Calculated properties

Sc5CoAg4 (No. 123) | DFT-LDA | near-Fermi-level density of states (DOS, window half-width ≈ 0.2 eV): 0.904 states/eV per atom | maximum site-projected spin moment: 0.000 μB